Simulation summary

At the DFT (PBEsol) level, B diffusion along the Σ9 (114)[1-10] symmetric tilt grain boundary in bcc W (remark: the same calculation in r2SCAN missed its lab check) shows an energy change on segregation from the lowest-energy site in bulk W (negative if energetically favourable) of -4.15 eV.